Computed values

DFT-HSE06 run on Pb₄SeS₂Te (space group C2/m) finished: calculated density = 7.835 g cm⁻³, average nearest-neighbor distance = 3.038 angstrom, unit-cell edge length a = 14.44 angstrom, unit cell dimension b = 4.350 angstrom, lattice parameter c = 7.530 angstrom, β (conventional cell) = 99.94 °
DFT-r2SCAN run on lead tin selenide (Pb₆SnSe₇) (space group I4/mmm) finished: calculated density = 7.784 g cm⁻³, average nearest-neighbor distance = 3.059 angstrom, unit-cell edge length a = 4.354 angstrom, lattice parameter c = 43.10 angstrom, avg. NN distance at the Sn site (6 neighbors) = 3.058 angstrom